Simulation summary

r2SCAN with HSE06's shift gives amorphous Si64Zr25Al11 oxide (remark: a learned potential made the glass) a theoretical band gap energy by the Tauc method of 5.90 eV and a RI at 633 nm of 1.647.

r2SCAN+rVV10 predicts that Te0.64Sb0.25Ge0.11 glass (remark: a learned potential made the glass) has a density of 5.752 g/cm³, an E of 22.9 GPa, a mean coordination number ⟨r⟩ of 2.67, an average bond length of 2.834 Å and a per-atom formation energy of 0.0198 eV per atom.

r2SCAN with HSE06's shift predicts that silicon germanium oxide glass (Ge/(Si+Ge) = 0.2) (remark: a learned potential made the glass) has a theoretical band gap energy by the Tauc method of 6.25 eV and a RI at 633 nm of 1.495.

r2SCAN with HSE06's shift predicts that amorphous As23In7Se70 (remark: a learned potential made the glass) has a RI at 1550 nm of 2.815.

r²SCAN predicts that amorphous Ge25In20Se55 (remark: a learned potential made the glass) has an ε(0) of 18.6.

r2SCAN with HSE06's shift gives Si0.61Ge0.34Zn0.05Ox glass (remark: a learned potential made the glass) a theoretical band gap energy by the Tauc method of 5.55 eV and a RI at 633 nm of 1.532.

r2SCAN+rVV10 gives Se0.57Ge0.31Sb0.12 glass (remark: a learned potential made the glass) a density of 4.775 g/cm³, an E of 23.3 GPa, a mean coordination number ⟨r⟩ of 2.74, an average bond length of 2.480 Å and a per-atom formation energy of -0.164 eV per atom.

r²SCAN gives indium zinc oxide glass (In0.83Zn0.17O1.415) (remark: a learned potential made the glass) an ε(0) of 15.2.

r2SCAN with HSE06's shift predicts that Zr0.61Hf0.23Al0.16Ox glass (remark: a learned potential made the glass) has a theoretical band gap energy by the Tauc method of 5.19 eV and a RI at 633 nm of 2.115.

r²SCAN gives non-crystalline Co0.62B0.26Si0.12 (remark: a learned potential made the glass) a density of 7.556 g/cm³, a mean coordination number ⟨r⟩ of 11.7, an average bond length of 2.360 Å and a per-atom formation energy of -0.0857 eV per atom.

r2SCAN+rVV10 gives silicon oxynitride glass (SiO1.063N0.624) (remark: a learned potential made the glass) a density of 2.624 g/cm³, an E of 131 GPa, an average number of nearest neighbors per cation of 3.99, an average bond length of 1.677 Å and a per-atom formation energy of -2.12 eV per atom.

r2SCAN with HSE06's shift predicts that Te0.57Sb0.31As0.12 glass (remark: a learned potential made the glass) has a RI at 1550 nm of 4.985.